DFT (r2SCAN) predicts that NaCuOF in Pmmm has a mass density of 4.36 g/cm3, a formation energy with respect to competing phases of 323 meV per atom, a cohesive energy Ec of 3.71 eV per atom and a N(EF) of 0.26 per eV per atom.
DFT (r2SCAN) predicts that TiNiGa in P63/mmc (no spin) has a mass density of 7.17 g/cm3, a cohesive energy Ec of 4.59 eV per atom and a N(EF) of 0.713 per eV per atom.
DFT-PBE gives LaPS in Pnma a mass density of 4.88 g/cm3, a formation energy with respect to competing phases of 51 meV per atom, a cohesive energy Ec of 5.21 eV per atom and a N(EF) of 0.01 per eV per atom.
DFT (LDA) gives hexagonal BiKZn in P-6m2 a mass density of 5.53 g/cm3 and a N(EF) of 0.023 per eV per atom.
DFT (r2SCAN) gives monoclinic MgNi11 in C2/m a mass density of 8.52 g/cm3, a formation energy with respect to competing phases of 41 meV per atom, a cohesive energy Ec of 4.41 eV per atom and a N(EF) of 1.03 per eV per atom.
r2SCAN+rVV10 predicts that orthorhombic Bi3Cd2K3 in Cmcm has a mass density of 5.89 g/cm3, a formation energy with respect to competing phases of 26 meV per atom, a cohesive energy Ec of 2.05 eV per atom and a N(EF) of 0.046 per eV per atom.
DFT (r2SCAN) gives monoclinic AgCoF6Na2 in P2_1/c a mass density of 4.37 g/cm3, a formation energy with respect to competing phases of 18 meV per atom and a cohesive energy Ec of 3.84 eV per atom.
r2SCAN+U predicts that orthorhombic FeO3Rb2 in Cmcm has a mass density of 3.79 g/cm3 and a formation energy with respect to competing phases of 40 meV per atom.
r2SCAN+U gives clinopyroxene CaMnO6Si2 a mass density of 3.54 g/cm3 and a formation energy with respect to competing phases of 0 meV per atom. When it is measured, the density is 3.56 g/cm³ (johannsenite).
DFT (r2SCAN) predicts that hexagonal Fe6Mn2Nb4Y in P6/mmm has a mass density of 7.72 g/cm3, a cohesive energy Ec of 4.93 eV per atom and a N(EF) of 0.71 per eV per atom.
DFT-PBE predicts that hexagonal As3CuSc5 in P6_3/mcm has a mass density of 5.13 g/cm3, a formation energy with respect to competing phases of 98 meV per atom, a cohesive energy Ec of 4.59 eV per atom and a N(EF) of 0.91 per eV per atom.
DFT (r2SCAN) gives CeGdNi2 in Amm2 a mass density of 8.50 g/cm3, a cohesive energy Ec of 4.61 eV per atom and a N(EF) of 1.07 per eV per atom.
DFT-PBE predicts that hexagonal HfSc3 in P-6m2 has a mass density of 5.42 g/cm3, a formation energy with respect to competing phases of 4 meV per atom, a cohesive energy Ec of 4.69 eV per atom and a N(EF) of 1.57 per eV per atom.
DFT (r2SCAN) gives WReB in C2/m a mass density of 17.62 g/cm3, a cohesive energy Ec of 7.41 eV per atom and a N(EF) of 0.47 per eV per atom.
DFT (r2SCAN) predicts that trigonal Ba12Ni2Sn5 in P3 (nonmagnetic calculation) has a mass density of 5.04 g/cm3, a cohesive energy Ec of 3.17 eV per atom and a N(EF) of 0.126 per eV per atom.
r2SCAN+rVV10 gives rhombohedral Ag2Pb3Se4 in R-3m a mass density of 8.10 g/cm3, a formation energy with respect to competing phases of 17 meV per atom and a cohesive energy Ec of 3.41 eV per atom.
r2SCAN+rVV10 gives Ca2Cd2P2Te in R-3m a mass density of 4.74 g/cm3, a formation energy with respect to competing phases of 8 meV per atom and a cohesive energy Ec of 3.44 eV per atom.
DFT (r2SCAN) predicts that 2H-LiSe2Ta has a mass density of 7.97 g/cm3 and a cohesive energy Ec of 4.80 eV per atom.
DFT (r2SCAN) gives orthorhombic ordered Sr0.5Ca0.5Al in Amm2 a mass density of 2.40 g/cm3, a formation energy with respect to competing phases of 52 meV per atom, a cohesive energy Ec of 2.99 eV per atom and a N(EF) of 0.64 per eV per atom.
DFT (r2SCAN) gives tetragonal Ag2Ba2CoO2Se2 in I4/mmm a mass density of 6.80 g/cm3, a formation energy with respect to competing phases of 60 meV per atom and a cohesive energy Ec of 4.30 eV per atom.
DFT (r2SCAN) predicts that NaTaS2 in P63/mmc has a mass density of 6.33 g/cm3, a formation energy with respect to competing phases of 9 meV per atom and a cohesive energy Ec of 5.10 eV per atom.
DFT (r2SCAN) gives cubic Eu3OSi in Pm-3m a mass density of 7.10 g/cm3, a formation energy with respect to competing phases of 14 meV per atom, a cohesive energy Ec of 4.35 eV per atom and a N(EF) of 0.50 per eV per atom.
r2SCAN+rVV10 predicts that monoclinic AgI6PtRb2 in P2_1/c (nonmagnetic calculation) has a mass density of 5.67 g/cm3, a cohesive energy Ec of 2.76 eV per atom and a N(EF) of 0.242 per eV per atom.
DFT (r2SCAN) predicts that tetragonal As2Co2Sr in I4/mmm has a mass density of 6.47 g/cm3, a formation energy with respect to competing phases of -8 meV per atom, a cohesive energy Ec of 4.01 eV per atom and a N(EF) of 0.55 per eV per atom.
DFT-PBE gives hexagonal Cu2ILa2 in P-6m2 a mass density of 6.33 g/cm3, a cohesive energy Ec of 3.97 eV per atom and a N(EF) of 0.72 per eV per atom.
DFT (r2SCAN) gives perovskite CaNbO3 a mass density of 4.92 g/cm3, a formation energy with respect to competing phases of 62 meV per atom, a cohesive energy Ec of 6.47 eV per atom and a N(EF) of 0.33 per eV per atom.
r2SCAN+rVV10 predicts that AsIO6 in R-3 has a mass density of 6.03 g/cm3, a formation energy with respect to competing phases of 111 meV per atom and a cohesive energy Ec of 3.28 eV per atom.
DFT-PBE gives orthorhombic CCoCr2 in Pnma a mass density of 7.69 g/cm3, a cohesive energy Ec of 5.33 eV per atom and a N(EF) of 0.96 per eV per atom.
DFT (r2SCAN) predicts that trigonal O6PrRuTc in P312 has a mass density of 6.02 g/cm3 and a formation energy with respect to competing phases of 19 meV per atom.
DFT (r2SCAN) gives tetragonal Mg2NiH4 (magnesium nickel hydride) in P-42m a mass density of 2.89 g/cm3, a formation energy with respect to competing phases of 123 meV per atom, a cohesive energy Ec of 2.66 eV per atom and a N(EF) of 0.15 per eV per atom. Experiment gives Mg2NiH4 (C2/c) a density of 2.685 g/cm³.
DFT-PBE gives cubic Ca3Cl3P a mass density of 2.30 g/cm3, a formation energy with respect to competing phases of -33 meV per atom and a cohesive energy Ec of 3.98 eV per atom.
r2SCAN+U predicts that tetragonal KO6U2 in P4/nmm has a mass density of 6.69 g/cm3.